Computed values

formula & space group & theory & result \\
\hline
monoclinic Ba₈InGe₂ & C2/m, #12 & r²SCAN & 5p-projected electron count per Ba site in the occupied bands 6.0; occupied Ba 5p band center relative to the Fermi level -14.59 eV; 5s-projected electron count per In site in the occupied bands 1.7; occupied In 5s band center relative to the Fermi level -4.99 eV; 5p-projected electron count per In site in the occupied bands 3.5; occupied In 5p band center relative to the Fermi level -0.89 eV \\
monoclinic Tl₂SeBr₆ & P2₁/c, #14 & r2SCAN+rVV10 & 6s-projected electron count per Tl site in the occupied bands 2.0; centre of gravity of the occupied Tl 6s states with respect to the top of the valence band -3.28 eV; 6p-projected electron count per Tl site in the occupied bands 0.8; 4p-projected electron count per Se site in the occupied bands 3.2; 4p-projected electron count per Br site in the occupied bands 5.2; centre of gravity of the occupied Br 4p states with respect to the top of the valence band -1.53 eV \\
Li2SnP6O18 & P1 & r²SCAN & 2p-projected electron count per O site in the occupied bands 5.0; centre of gravity of the occupied O 2p states with respect to the top of the valence band -3.02 eV \\
half-Heusler ZrNiBi & - & r²SCAN & 4d-projected electron count per Zr site in the occupied bands 3.2; occupied Zr 4d band center relative to the Fermi level -3.12 eV; 3d-projected electron count per Ni site in the occupied bands 8.9; occupied Ni 3d band center relative to the Fermi level -3.00 eV; 6s-projected electron count per Bi site in the occupied bands 1.6; occupied Bi 6s band center relative to the Fermi level -12.65 eV \\
triclinic HgVCl₃ & P-1, #2 & r2SCAN+U+rVV10 & 5d-projected electron count per Hg site in the occupied bands 10; occupied Hg 5d band center relative to the Fermi level -6.12 eV; 3d-projected electron count per V site in the occupied bands 3.5; occupied V 3d band center relative to the Fermi level -2.24 eV; 3p-projected electron count per Cl site in the occupied bands 5.5; occupied Cl 3p band center relative to the Fermi level -3.66 eV \\
tetragonal Ba₃VO₅ & I4/mcm, #140 & r2SCAN+U & 5p-projected electron count per Ba site in the occupied bands 5.8; centre of gravity of the occupied Ba 5p states with respect to the top of the valence band -13.12 eV; 3d-projected electron count per V site in the occupied bands 3.1; centre of gravity of the occupied V 3d states with respect to the top of the valence band -4.41 eV; 2p-projected electron count per O site in the occupied bands 5.1; centre of gravity of the occupied O 2p states with respect to the top of the valence band -4.06 eV \\
rhombohedral MgIn₁₂Ga₇ & R-3, #148 & r²SCAN & 4p-projected electron count per Ga site in the occupied bands 2.1; occupied Ga 4p band center relative to the Fermi level -3.50 eV \\
monoclinic GeP₇ & P2₁/c, #14 & r²SCAN & 4s-projected electron count per Ge site in the occupied bands 1.8; centre of gravity of the occupied Ge 4s states with respect to the top of the valence band -7.27 eV; 4p-projected electron count per Ge site in the occupied bands 2.2; centre of gravity of the occupied Ge 4p states with respect to the top of the valence band -3.41 eV; 3p-projected electron count per P site in the occupied bands 3.3; centre of gravity of the occupied P 3p states with respect to the top of the valence band -4.55 eV \\
orthorhombic V₂NiPt₃ & Pmm2, #25 & r²SCAN & 3d-projected electron count per V site in the occupied bands 3.8; occupied V 3d band center relative to the Fermi level -2.12 eV; 3d-projected electron count per Ni site in the occupied bands 8.8; occupied Ni 3d band center relative to the Fermi level -1.72 eV; 5d-projected electron count per Pt site in the occupied bands 8.9; occupied Pt 5d band center relative to the Fermi level -4.07 eV \\
orthorhombic La₂PdSe₃ & Pnma, #62 & r2SCAN+rVV10 & 5d-projected electron count per La site in the occupied bands 1.8; 4f-projected electron count per La site in the occupied bands 0.2; centre of gravity of the occupied La 4f states with respect to the top of the valence band -1.75 eV; 4d-projected electron count per Pd site in the occupied bands 9.3; centre of gravity of the occupied Pd 4d states with respect to the top of the valence band -2.26 eV; 4p-projected electron count per Se site in the occupied bands 4.5 \\
tetragonal CaLa₂YCo & P4/mmm, #123 & r²SCAN & 5d-projected electron count per La site in the occupied bands 2.5; occupied La 5d band center relative to the Fermi level -1.48 eV; 4f-projected electron count per La site in the occupied bands 0.2; occupied La 4f band center relative to the Fermi level -1.20 eV; 4d-projected electron count per Y site in the occupied bands 1.8; occupied Y 4d band center relative to the Fermi level -1.21 eV \\
orthorhombic Y₃Ru₂Ge₂ & Pbcm, #57 & r²SCAN & 4d-projected electron count per Y site in the occupied bands 1.9; occupied Y 4d band center relative to the Fermi level -2.24 eV; 4d-projected electron count per Ru site in the occupied bands 7.6; occupied Ru 4d band center relative to the Fermi level -2.04 eV; 4s-projected electron count per Ge site in the occupied bands 1.3; occupied Ge 4s band center relative to the Fermi level -8.94 eV \\